{"formula": "cubic Cu5La", "sg": "F-43m, cubic", "observed": "Cu5La (P6/mmm): formation enthalpy = -75.7 kJ/mol, or -0.131 eV/atom (298 K)", "xc": "r2SCAN+SOC", "energy of formation [eV per atom]": -0.09}
{"formula": "monoclinic Ge2TiTe4", "sg": "C2/m, monoclinic", "xc": "MS2", "remark": "doubtful: it includes the strain energy of another functional's geometry", "energy of formation [eV per atom]": -0.26}